{"formula": "bare copper (111) substrate", "case": "band of the bend of CH bonded to two C (mixed with the C-C stretch of CH bonded to two C; the highest in wavenumber of 8 such; 2 modes per cell) at the reacting site after the step aniline → NHPh* + H* (aniline dissociates at a bond to H), 0.9 nm² cell", "xc": "r2SCAN+rVV10", "remark": "not checked against measurements; the product may have lower forms", "per-cell infrared absorption intensity for light polarized normal to the surface [km/mol]": 4.7}
{"formula": "Mo(110) (clean surface)", "case": "trimethylgallium adsorbed, 1.12 nm² cell", "xc": "RPBE//r2SCAN+rVV10", "remark": "not checked against measurements; a lower, reacted state exists", "energy of molecular adsorption, with negative values meaning bound [eV]": -0.27}
{"formula": "two-atom system of uncharged Cr and Bi in free space", "case": "lowest electronic state found, relative to the separate atoms", "xc": "scalar-relativistic PBE0", "remark": "not checked against measurements; lacks spin-orbit coupling, which matters here", "pair potential V(r) at r = 1.8 Å [eV]": 6.791, "pair potential V(r) at r = 2 Å [eV]": 1.893, "pair potential V(r) at r = 2.2 Å [eV]": -0.275, "pair potential V(r) at r = 2.4 Å [eV]": -1.141}
{"formula": "nitrided SiO2 on Si0.75Ge0.25(110) strained to Si", "case": "model's only Si atom bonded to three O and one H in the amorphous SiO2 in a stack", "xc": "PBEsol on HSE06 geometries", "remark": "atoms' shifts narrowly missed their lab check; one small model of the interface; the frozen core made Si's shifts 12% too large in test molecules; includes this model's interface dipole", "initial-state Si 2p binding-energy shift (relative to the mean line inside the Si0.75Ge0.25) [eV]": 0.65}
{"formula": "LaGa2", "sg": "P6/mmm", "case": "r2SCAN structure", "xc": "HSE06 + Boltzmann transport with a constant relaxation time", "remark": "the same calculation in r2SCAN missed its lab check on Hall coefficients for a constant mean free path; the lattice has imaginary phonons at 295 K in one or more functionals; a component's sign depends on the scattering that is assumed", "normal Hall coefficient at 295 K (low field along a, negative for n-type conduction) [×10⁻¹⁰ m³/C]": 2.73, "low-field ordinary Hall coeff. (295 K, B ∥ c, n-type negative) [×10⁻¹⁰ m³/C]": 2.86, "orientation-averaged normal Hall coefficient at 295 K (low field, negative for n-type conduction) [×10⁻¹⁰ m³/C]": 2.77}
{"formula": "gas-phase dissociative electron attachment e⁻ + InMe3(thf) → InMe2(thf) + CH3⁻", "case": "thf: tetrahydrofuran", "xc": "B2GP-PLYP-D3(BJ)//ωB97X-D3(BJ)", "remark": "not checked against measurements", "thermochemical onset at 0 K [eV]": 2.83}
{"formula": "CH2C(CH2)NH adspecies on the Si termination of NiSi2(111)", "xc": "rev-vdW-DF2", "d(C_ads–Si_surf), shortest [Å]": 2.00, "d(N_ads–Si_surf), shortest [Å]": 1.89, "r(C–H) within the adsorbate [Å]": 1.10, "longest carbon-carbon bond length in the adsorbate [Å]": 1.47, "r(C–N) within the adsorbate [Å]": 1.37, "r(N–H) within the adsorbate [Å]": 1.03}
{"formula": "amorphous GaZnO_x (Ga/Zn = 5/1)", "case": "Ga atom (with a share of the trapped electrons; neighbours O at 1.84, 1.95 and 1.95 Å; nearest metal Ga at 2.41 Å; 2.42 Å from the defect) at interstitial H (charge -1; as a hydroxyl; nearest metals Ga at 2.3 Å, Ga at 2.4 Å, Ga at 2.4 Å, Ga at 2.9 Å and Ga at 3.0 Å)", "xc": "r2SCAN ΔSCF", "remark": "not checked against measurements; a learned potential made the glass; metals trap two of the electrons, and in HSE06 such forms are almost never as stable as charge +1; without the cell's charged background, about 0.2 eV higher per unit of positive charge", "Ga 2p core-level shift (CLS) from the mean Ga binding energy in the pristine film [eV]": -0.85}